First-principles data

- MgCaSr₂Si₂ in P2₁/m: r2SCAN meta-GGA total magnetic moment per atom 0.00 μB/atom
- CuNiKP₂ in P4/nmm: r2SCAN meta-GGA total magnetic moment per atom 0.00 μB/atom
- Li4EuYbSn2 in P4/mmm: r2SCAN meta-GGA total magnetic moment per atom 0.00 μB/atom
- ZIS (ZnIn₂S₄) in R3̄m: GGA-PBE total magnetic moment per atom 0.00 μB/atom